First-principles data

Compound  Space group  Case  Method  Remark  Result
anatase TiO$_{2}$  -  Ti-site Y (YTi), charge 0, spin 1/2, about C2v symmetry, nucleus: O with 3 Ti at 1.91 to 2.00 Å, 2.67 Å from the atom with the most spin, mean of 4 alike  PBEsol on HSE06 geometries  a lower, rearranged state exists  isotropic hyperfine interaction with the oxygen-17 nucleus -7.69 MHz; anisotropic ¹⁷O hyperfine coupling constant b (A∥ = a + 2b) -10.2 MHz; Voronoi atomic spin population ρ 0.064 electrons
bixbyite In$_{2}$O$_{3}$  No. 206  O-site Te (TeO), net spin moment: 1 μB for charge +5, 0 μB for charge +4  HISS  one charge is never the lowest (negative U); it has rearranged away from the named sites; an unsure charge correction; such values missed their lab check  Franck–Condon relaxation energy in charge state +5 after a vertical transition from charge state +4 0.98 eV; Huang–Rhys factor in charge state +5, starting from the geometry of charge state +4 33; effective phonon frequency ħΩ for charge state +5 in the +5/+4 configuration coordinate diagram 25 meV; Franck–Condon relaxation energy in charge state +4 after a vertical transition from charge state +5 1.08 eV; Huang–Rhys factor in charge state +4, starting from the geometry of charge state +5 36; effective phonon frequency ħΩ for charge state +4 in the +5/+4 configuration coordinate diagram 26 meV